DFT results

Q: What does DFT (r2SCAN) give for Cr2C (Pnnm)?
A: The B0 is 127 GPa.

Task: estimate the r2SCAN+rVV10 result for MgCdSiS4 (101) (I-4, tetragonal).
Answer: E_surf 0.47 J/m2

Task: estimate the DFT (r2SCAN) result for NiB4 (11-23) (R-3m, rhombohedral) (no spin).
Answer: work function Φ 5.21 eV

Q: What does DFT (r2SCAN) give for L12 HfPt3 (Pm-3m, cubic)?
A: The modulus of elasticity in shear is 119 GPa and the modulus of elasticity is 309 GPa.